beta-Si3N4, substitutional phosphorus impurity at the silicon site complexed with an oxygen interstitial defect, charge-state-specific ground-state geometry by HSE06 (remark: the pair may not be bound; not checked against measurements) => (+1/0) level relative to the valence band maximum 1.35 eV, pressure coefficient of ε(+1/0) − E_V -9 meV/GPa, pressure coefficient of the depth of the (+1/0) charge transition level below the conduction band edge 23 meV/GPa
surface decomposition of CH3F* to CH3* + F* on the Al termination of RuAl(100) by RPBE//rev-vdW-DF2 (remark: not checked against measurements) => ΔE_r (each adsorbed species calculated separately) -2.79 eV
bare W(110) surface, WCl5 adsorbed on a full inhibitor layer of (dimethylamino)trimethylsilane (bound by SiMe3(NMe2) → SiC5H14N* + ½ H2; 2.0 per nm²), lateral cell area: 1.48 nm² by transition-state theory on optB88-vdW//r2SCAN+rVV10 (remark: not checked against measurements; the inhibitors move aside, over an unknown barrier; with estimated vibrations) => Arrhenius activation energy of molecular desorption at 400 °C 4.58 eV, log10(k_des/s⁻¹) for molecular desorption at 250 °C -26.6, log10(k_des/s⁻¹) for molecular desorption at 400 °C -16.7, log10(k_des/s⁻¹) for molecular desorption at 550 °C -10.5
amorphous indium gallium zinc oxide with an atomic ratio of In:Ga:Zn = 4:1:1, O atom (bonded to 1 In, 1 Ga and 2 Zn at 1.83 to 2.17 Å), quenched structure 2, no defects by r2SCAN (remark: such values missed their lab check; a learned potential made the glass) => ¹⁷O quadrupole coupling C_Q (eQV_zz/h) -2.48 MHz, EFG asymmetry parameter η 0.22
Ru(acac)3 adsorbed on bare Mo(110), coverage 0.65 per nm², intact by r2SCAN+rVV10 (remark: partly dissociated, with a bond stretched by over 18%; at best metastable, as a reacted form is lower in r2SCAN+rVV10) => net QTAIM charge of the adsorbate -3.24 e, change in work function on adsorption (ΔΦ) -1.35 eV, size of the Hirshfeld-partitioned spin moment on the adsorbed species 0.00 μ_B
wurtzite GaN, substitutional fluorine impurity at the nitrogen site complexed with a substitutional fluorine impurity at the nitrogen site, defect charge of 0 by r2SCAN => net Bader charge of one nitrogen atom located 4.2 Å from the centre of the defect -1.61 e, net Bader charge of one gallium atom located 4.4 Å from the centre of the defect 1.62 e, net Bader charge of one nitrogen atom located 4.4 Å from the centre of the defect -1.61 e, net Bader charge of one nitrogen atom located 4.5 Å from the centre of the defect -1.61 e, net Bader charge of one nitrogen atom located 4.6 Å from the centre of the defect -1.59 e
gaseous dichloro(methyl)aluminium (AlMeCl2), C atom (bonded to 3 H and Al), single molecule in vacuum by PBEsol ΔSCF on r2SCAN+rVV10 geometries (remark: its lab check passed, but lacked some of these elements) => binding energy E_b of the carbon 1s level with respect to the vacuum level on a scale anchored to one measured peak 290.47 eV, XPS chemical shift of C 1s vs. C bonded to 4 H in CH4(g) -0.37 eV
third intermediate in the aqueous cleavage of the Zr-O bond of Zr(OH)3-OZr(OH)3 (a cluster model of ZrO2) by HF2⁻ with NH4⁺, 3 further explicit waters, etchant at 1 mol/L, its parts already together, a path on which the metal first binds the new group; at this point: with the bond whole and a new group other than water on the metal by ωB97M-V/SMD//B3LYP-D4 => Zr-O WBO (bond to leaving group) 0.41, IAO charge on the central Zr atom 1.78 e, IAO partial charge of the leaving oxygen atom -0.83 e
single Pb atom on freestanding monolayer 1H-MoS2 with one Mo and three adjacent S atoms removed from the upper face, adatom arriving from the upper side, at its relaxed position, 77-atom periodic layer by HSE06+rVV10 on r2SCAN+rVV10 geometries => highest occupied molecular orbital (HOMO) energy with respect to the vacuum on the atom's side of the sheet -5.46 eV, LUMO energy referenced to vacuum at the atom-bearing face -4.70 eV
Ge(001)-(2×1) with all other surface sites capped by H, reaction GeH4(g) → GeH3* + H* (dissociative adsorption; GeH3 goes to the Ge atom and H to the Sn atom) at the two atoms of one dimer (bare Ge and bare Sn), 2.56 nm² slab cell by RPBE//r2SCAN+rVV10 (remark: not checked against measurements; other bonds change too; the product isn't quite the equation's) => reaction energy from separated reactants to product 0.58 eV
Cu2O (Pn-3m, cubic), substitutional arsenic impurity at the copper site by G0W0@r2SCAN + r2SCAN relaxation energies (remark: spin-orbit coupling matters here, and is left out; a charge may not be stable; not converged with the cell's size; not checked against measurements) => (-1/-2) level relative to the valence band maximum 1.66 eV
the gas-phase dissociative ionization e⁻ + AcOMe → CH3OCO + CH3⁺ + 2 e⁻, parent molecule: methyl acetate by ωB97M-V//ωB97X-D3(BJ) => 0 K thermochemical limit for the reaction 13.80 eV
Pt/1H-MoTe2 free-standing monolayer with one Te2 double vacancy, both Te atoms of a column removed (one Pt atom) by RPBE on r2SCAN+rVV10 geometries (remark: the same calculation in r2SCAN+rVV10 missed its lab check) => binding energy at the most stable site, relative to the free atom (positive = bound) 4.79 eV, energy of the transition state for crossing the sheet, with the free atom as zero -3.82 eV, energy at the most stable site relative to an adatom on the pristine sheet -2.16 eV, transition-state energy for passing through the sheet, relative to an adatom on the pristine sheet -1.19 eV
amorphous InGaZnO4 of low density (5.24 g/cm³), In atom (bonded to 6 O at 2.11 to 2.28 Å), defect-free, quenched sample 8 by r2SCAN with semicore states (remark: such values missed their lab check, which had only other elements; a learned potential made the glass) => ¹¹⁵In quadrupolar coupling constant C_Q -152 MHz
H2 on the (101) face of low-cristobalite SiO2 bearing 4.9 single silanol groups per nm², associative (non-dissociative) adsorption at 0.61 nm⁻² by HSE06-D3//r2SCAN+rVV10 (remark: the same calculation in r2SCAN+rVV10 missed its lab check) => ΔE_ads (negative means binding) -0.08 eV
monoclinic HfO2 (P21/c), Sn on Hf's site next to Sn on Hf's site, charge 0, atom: Sn with 7 O at 2.04 to 2.41 Å, part of the defect by r2SCAN ΔSCF (remark: such values missed their lab check, which had only other elements) => Sn 3d core-level shift with respect to Sn_Hf in the 0 charge state -0.07 eV, initial-state term of ΔE_B(Sn 3d) (reference: Sn on the Hf site, defect charge 0) -0.08 eV, core-hole screening contribution to the Sn 3d binding-energy shift with respect to substitutional Sn_Hf with charge 0 0.01 eV
gaseous PtF3 by PBE0-D3(BJ) => electric dipole moment 2.73 D, E(HOMO) -9.05 eV, theoretical frontier orbital energy gap 3.09 eV, zero-point energy (ZPE) 15.2 kJ/mol, standard molar entropy at 298 K 322 J/(mol K), harmonic vibrational frequency of the most intense IR band 702 1/cm
bare Ru(0001) surface, reaction RuO4 → RuO4* (between the inhibitors) at a full inhibitor layer of butanal (bound by butanal → C4H7O* + ½ H2; 3.8 per nm²), lateral cell area: 1.57 nm² by r2SCAN+rVV10 (remark: not checked against measurements; the inhibitors move aside, over an unknown barrier) => reaction energy with the products still adsorbed, referenced to the separated reactants -3.57 eV
gas-phase dissociation Mg(NH2)(OtBu)⁺ (rearranged) → Mg(NH2)⁺ + OtBu by ωB97M-V//ωB97X-D3(BJ) (remark: not checked against measurements) => dissociation energy at 0 K 2.61 eV
a-SiC:H (42 at.% H, Si40C44H60), reaction Si-Si + NH3 → Si-NH2 + H-Si of one molecule with one Si-Si bond, local environment of one typical 2.33 Å bond: 1 H, 1 C and 2 Si around the attacked Si, 3 C and 1 Si around the departing Si, with angles of 99°, 103° and 114° to the bond at the latter by r2SCAN+rVV10 (remark: this method missed its lab check on reaction energies; the glass is a bond-switching model; other bonds change too) => change in Gibbs free energy on reaction at 1 bar per gaseous species and 25 °C 1.99 eV, change in Gibbs free energy on reaction at 1 bar per gaseous species and 400 °C 2.60 eV, change in Gibbs free energy on reaction at 1 bar per gaseous species and 900 °C 3.37 eV
SiCl4 on TiN(111) with the next N layer replaced by a full layer of F, associative (non-dissociative) adsorption at 1.08 nm⁻² by r2SCAN+rVV10 (remark: an idealized termination) => shortest nonbonded Cl···Ti distance between adsorbate Cl and surface Ti 4.04 Å, largest-magnitude change in Si-Cl bond length on adsorption (signed) 0.001 Å
near-interface Ga vacancy in an a-Al2O3/a-InGa3Zn2O8 stack, distance from interface 1 into the amorphous InGa3Zn2O8: 2.2 Å by HISS (remark: one site in one model; a metastable level in HSE06; the defect moves or rebonds away from this site; includes a wider rearrangement of the stack; the same calculation in HSE06 missed its lab check) => defect level (-1/-2) above E_V of a-InGa3Zn2O8 2.58 eV
single-layer MoS2 with an amorphous HfO2 overlayer, Hf atom (bonded to 6 O at 1.99 to 2.27 Å; 2.6 Å from the defect's centre; 5.1 Å into the amorphous HfO2 from the interface) at interstitial H (charge +1; 5.9 Å into the amorphous HfO2 from the interface) in a stack by r2SCAN ΔSCF on HSE06+D3(BJ) geometries (remark: atoms' shifts narrowly missed their lab check; one small model of the interface; the frozen core made Hf's shifts 21% too large in test molecules) => Hf 4f binding energy shift with respect to the same atom without the defect 0.48 eV
gaseous MoCl2(CO)2, name: dicarbonyldichloromolybdenum by ωB97M-V without VV10//ωB97X-D3(BJ) (remark: not checked against measurements) => static isotropic electronic polarizability α_iso 15.0 Å³
fully strained (unrelaxed in-plane) epitaxial Nb layer on Pd(100) by RPBE (remark: the same calculation in r2SCAN+rVV10 missed its lab check on wetting; the program warned about an electronic state; the slab's magnetism may be an artefact) => energy per atom to add ML 1, referenced to strain-free bulk metal (negative if wetting) 0.21 eV, energy cost per atom of growing monolayer 2 from strain-free bulk metal -0.34 eV, energy cost per atom of growing monolayer 3 from strain-free bulk metal 0.28 eV, Δγ for the first monolayer, bulk-metal reference 0.43 J m-2, adsorption energy per atom of the first monolayer, free-atom reference (positive = exothermic) 6.17 eV, E_buried − E_overlayer per film atom, for the first monolayer under the top substrate layer -1.36 eV
the first transition state in the aqueous cleavage of the Si-O bond of Si(NHSiH3)(OSiH3)(OH)-OSiH3 (a cluster model of silicon oxynitride) by water (helped by H3PO4), 3 further explicit waters, etchant at 1 mol/L, associative path; at this point: Si-O forms by B3LYP-D4/C-PCM => Si–O_LG distance (LG: leaving group) 1.609 Å, magnitude of the imaginary frequency ν‡ 131 1/cm, length of the partially formed Si-O bond 2.358 Å, ∠(incoming group···central atom–leaving group) 82 deg
the gas-phase dissociative electron attachment e⁻ + Ru(dmpd)2 → Ru(dmpd)⁻ + dmpd, dmpd: 2,4-dimethylpentadienyl by r2SCAN-D4//ωB97X-D3(BJ) (remark: not checked against measurements) => 0 K thermochemical limit for the reaction 3.86 eV
clean AlAs(110) surface, reaction PH3(g) → PH2* + H* (dissociative adsorption; PH2 goes to the Al atom and H to the As atom) at two bonded surface atoms (bare Al and bare As), 1.36 nm² slab cell by ωB97M-V//r2SCAN+rVV10 (remark: r2SCAN+rVV10 missed its lab check on barriers) => activation barrier relative to the adsorbed state 1.68 eV, E_TS − E(separated reactants) 0.71 eV, reverse activation barrier E_a(rev) 1.35 eV
Cu(111)/bcc Ta(110) CSL heterointerface containing Ag, one impurity atom per 0.78 nm², near-coincidence match of 14:10 surface cells, in-plane rotation 10.2°, misfit accommodated by straining the tantalum 3.1% and -2.7% by r2SCAN (remark: not checked against measurements; an idealized interface, with no sites tried inside the Ta; the conductor would break within itself first) => free-surface segregation energy E_seg (substitutional site in bulk Cu → Ta fracture surface, negative if bound) -0.90 eV
initially bare Cu(110), then modified (added Cl: 1.4 per nm²), recoil ejection of Cl from the surface, kick along the outward normal to the Cl atom, which has 2 Cl-Cu bonds to the surface and is outermost, 0.72 nm² cell at 0 K by r2SCAN (remark: this method missed its lab check on differences between elements' cohesive energies) => neutral Cl removal energy at frozen geometry 3.73 eV
interstitial Ga in amorphous In2O3, charge q = +3, average of all cells by r2SCAN (remark: not checked against measurements; a learned potential made the glass) => overall barrier to travel 10 Å from the most stable position 2.52 eV
4H-SiC (space group P6₃mc) with 0.781% of the C atoms replaced by N (3.8×10²⁰ cm⁻³), dopants: neutral and periodic, site: hexagonal, neighbors: 4 Si, lattice: undoped r2SCAN, site symmetry: 3m, SOC: off by r2SCAN (remark: not checked against measurements; another form is close in energy, and other methods may prefer it) => rigid-band E_F − E_CBM of the pure host at equal electron concentration 0.212 eV, electronic density of states at E_F from the undoped band structure, rigidly filled with the same number of conduction electrons 4e+21 per eV per cm³